First-principles data

amorphous InGaZnO4, O atom (bonded to 1 Ga and 3 Zn; to 1 Ga and 2 Zn without the defect; 2.98 Å from the defect) at an O vacancy (charge 0; the missing O was bonded to 2 In and 1 Zn; nearest metals Zn at 1.7 Å, In at 1.8 Å, In at 2.2 Å, Zn at 2.7 Å and Zn at 3.1 Å); r2SCAN (remark: not checked against measurements; a learned potential made the glass; with the core hole its sign may differ); O 1s binding energy shift in the initial-state approximation, relative to the O mean in the pristine film: 0.49 eV; initial-state ΔBE(O 1s) vs. the same atom without the defect: 0.12 eV